Computed values

Within r2SCAN+U, NaSrCrF6 [P21/c] is found to have a mean Bader charge on sodium atoms of 0.91 e, a mean Bader charge on strontium atoms of 1.75 e, a mean Bader charge on chromium atoms of 2.05 e and a mean Bader charge on fluorine atoms of -0.79 e.